Computed values

TaNbS3Se (space group No. 156), niobium-site aluminum, 1/4 substitution
functional: LDA
density of states within about 0.4 eV of the Fermi level: 0.586 states/eV per atom